Calculated properties

Crystal; Space group; System; Method; Remark; Result
hexagonal Fe3 In1; P6₃/mmc; neutral point defect Va_In, supercell of 24 atoms; DFT (r2SCAN); -; "average outward relaxation of the first-neighbor shell around the defect -0.102 Å; maximum host-atom displacement 0.156 Å"
tetragonal Ni2 Si2 Ti1; P4/nmm; -; MACE-MPA-0 (machine-learned potential); without LO-TO splitting; highest phonon wavenumber at q = 0 (without LO–TO splitting) 411 1/cm
hexagonal O1 Pb3 Zr5; P6₃/mcm; neutral point defect Va_Zr (17-fold site), 36-atom cell, μi = μi(pure element); SevenNet-0 (machine-learned potential); -; defect formation enthalpy ΔHf 1.13 eV
monoclinic Cd3 Hg1 S10 Zn6; Pm; -; DFT (LDA); -; CBM effective mass 0.13 m₀